First-principles data

orthorhombic ordered GaSe0.75S0.25 (space group Pmn21, No. 31), point defect V(Se) (q = 0) (site 2 of 3), 32-atom cell, from the pure elements by MACE-MPA-0+D3(BJ) (machine-learned potential) => formation energy 2.8 eV
SrNiH6 (space group R-3m), neutral H vacancy, 32-atom cell, from the pure elements by DFT-LDA (remark: doubtful) => formation energy 1.1 eV